Task: estimate the B3LYP-D4/C-PCM with no outer waters result for the water-solvated [Ti(C$_{3}$H$_{4}$O$_{3}$)(OH)$_{2}$(H$_{2}$O)$_{2}$] complex (distorted octahedral, singlet, ligand bound by 1 alcohol O and 1 carboxyl O; ligand, in any protonation state: L-lactate).
Answer: bond length from Ti to the ligand's alcohol O 1.832 Å, bond length from Ti to the ligand's carboxyl O 2.049 Å, bond length from Ti to hydroxide 1.845 Å, shortest bond length from Ti to water 2.178 Å and longest bond length from Ti to water 2.243 Å